Computed values

Calculations on an O atom (bonded to 2 In, 1 Ga and 1 Zn; to 1 In, 1 Ga and 1 Zn without the defect; 3.55 Å from the defect) at an O vacancy holding one H (charge +1; as H on metal; the missing O was bonded to 2 In and 2 Zn; nearest metals In at 1.9 Å, In at 2.4 Å, Zn at 2.8 Å, Zn at 2.8 Å and Zn at 3.0 Å) in amorphous InGaZnO$_{4}$ quenched at 270 K/ps with r2SCAN meta-GGA (remark: not checked against measurements; a learned potential made the glass; without the cell's charged background, about 0.2 eV higher per unit of positive charge; with the core hole its sign may differ) yield an O 1s XPS binding energy shift (initial-state approximation) referenced to the mean of all O sites in the defect-free film of 0.10 eV and an O 1s binding energy shift without final-state effects, relative to the same atom in the absence of the defect of 0.11 eV.